DFT results

According to r2SCAN meta-GGA, NiRu2Y4 [R-3m] has a quadrupole coupling size (Ru) of 9.02 MHz and a highest NQR line (Ru) of 2.71 MHz.
According to r2SCAN+U, 2H-strontium nickelate has an electron mass (in the ab plane) of 2.0 m_e and an electron mass (along c) of 1.3 m_e.
At the r2SCAN meta-GGA level, YRu2Zn2B [P4/mmm] shows a shear modulus of 70.7 GPa, a Young's modulus of 184 GPa, a Poisson ratio of 0.30, a density of 7.78 g/cm³, a hydrostatic bulk modulus of 153 GPa and a universal anisotropy index of 1.0.
According to r2SCAN meta-GGA, Ag3SnBr2F6 [C2/m] has a resistivity times mean free path along worst axis of 107 ×10⁻¹⁶ Ω m² and a spin polarisation of current of -53 %.
At the r2SCAN+rVV10 level, AuBaSb2 [Cmcm] shows a field gradient Vzz (Ba) of 2.08 ×10²¹ V/m², a field gradient's asymmetry (Ba) of 0.19, a quadrupole coupling size (Ba) of 11.9 MHz and a highest NQR line (Ba) of 5.97 MHz.
At the r2SCAN+rVV10 level, CeRb3Se6Th2 [C2/m] shows a site moments (Ce) of 1.15 μB and a site moments (Th) of 0.09 μB.
At the r2SCAN meta-GGA level, AlGe2YZn [P3m1] shows a resistivity times mean free path along worst axis of 81.3 ×10⁻¹⁶ Ω m².
At the r2SCAN meta-GGA level, Ni4PtZn5 [P4/mmm] shows a mean Bader basin volume (Ni) of 12.2 Å³, a mean Bader basin volume (Pt) of 17.5 Å³ and a mean Bader basin volume (Zn) of 11.0 Å³.
According to r2SCAN+rVV10, KLiSe3Ti [C2/c] has a hole mass (at 2° from c) of 0.33 m_e, a hole mass (at 2° from the normal to the bc plane) of 0.46 m_e and a hole mass (along b) of 0.92 m_e.
According to r2SCAN meta-GGA, Y2MgGa [P4/mmm] has a resistivity times mean free path along worst axis of 25.8 ×10⁻¹⁶ Ω m².
At the r2SCAN meta-GGA level, Mg4AgGa [C2/m] shows a mean Bader charge (Mg) of 1.00 e, a mean Bader charge (Ag) of -2.07 e and a mean Bader charge (Ga) of -1.93 e.
At the r2SCAN meta-GGA level, Th3AgC [Cmcm] shows a nearest neighbours (Th–C) of 2.56 Å and a nearest neighbours (Th–Ag) of 3.20 Å.